Computed values

crystal  symmetry  system  functional  remark  initial-state Mo 3d core-level shift (CLS) in binding energy vs. pristine bulk, mean over 3 atoms 2.4 Å from the defect centre [eV]  initial-state S 2p core-level binding-energy shift relative to the perfect crystal (single atom 3.2 Å from the defect center, lower value of the 2 inequivalent sites at that distance) [eV]  initial-state ΔEB(S 2p) w.r.t. perfect crystal (avg. of 6 atoms at r = 3.2 Å from defect center, higher-valued of 2 site types at this r) [eV]  initial-state S 2p core-level shift (CLS) in binding energy vs. pristine bulk, mean over 3 atoms 3.5 Å from the defect centre [eV]  initial-state Mo 3d core-level shift (CLS) in binding energy vs. pristine bulk, mean over 2 atoms 4.0 Å from the defect centre [eV]  initial-state S 2p core-level shift (CLS) in binding energy vs. pristine bulk, mean over 4 atoms 4.5 Å from the defect centre [eV]
molybdenite (MoS2)  P6_3/mmc  P_S, 2H, expt. lattice, -1 charge state  DFT (r2SCAN)  such values missed their lab check, which had only other elements  -0.72  -0.49  -0.41  -0.17  -0.39  -0.45